DFT results

Calculations on Sb substituting for Si in Bi2SiO5 (Cmc21) (1 in 4) with evGW0@r2SCAN (remark: doubtful) yield a calculated largest spacing between adjacent energy levels near the Fermi level of 1.774 eV.
With HSE06, we obtain for a film with its surfaces parallel to the (11-20) planes of Pd2YSb (thickness t ≈ 11 Å (ordered-cell indices), Au substitution at the outermost Pd sites) (remark: doubtful: this k-mesh is coarse for a metal) a work function φ of 4.42 eV.
With r2SCAN, we obtain for a neutral H interstitial in Ca2RuZn3 (R-3m) (24-atom cell) an electronic density of states near the Fermi level (within about 0.4 eV) of 0.458 states/eV per atom.
Calculations on the Sn4NiPd (101) surface (No. 123) (3.7 Å thick) with HSE06 (remark: doubtful) yield an electronic density of states near the Fermi level (within about 0.2 eV) of 0.517 states/eV per atom.
With BEEF-vdW, we obtain for a film with its surfaces parallel to the (100) planes of Sn6AuPdSb2 (approximately 12 Å thick, indexed in the unit cell of the ordered structure) a work function φ of 4.30 eV.
With r2SCAN, we obtain for a film with its surfaces parallel to the (100) planes of MnYSiN (thickness t ≈ 7 Å (ordered-cell indices), Fe substitution at the outermost Mn sites) a work function φ of 3.84 eV.
With HSE06, we obtain for Hf2AlN (R-3m) an electronic density of states near the Fermi level (within about 0.2 eV) of 0.285 states/eV per atom and a Fermi velocity averaged over the Fermi surface of 6.123 10⁵ m/s.
With optB86b-vdW, we obtain for Ti3HfC2N2 (No. 160) (remark: doubtful: it includes the strain energy of another functional's geometry) a ΔHf of -1.47 eV/atom.